formula & space group & theory & per-atom electron population of the occupied Zr(4d) states & occupied Zr 4d band center relative to the Fermi level [eV] & per-atom electron population of the occupied Ag(4d) states & occupied Ag 4d band center relative to the Fermi level [eV] & per-atom electron population of the occupied Al(3p) states & occupied Al 3p band center relative to the Fermi level [eV] \\
\hline
ZrAgAl & Pnma & r²SCAN & 3.1 & -1.63 & 9.7 & -5.60 & 2.6 & -2.46 \\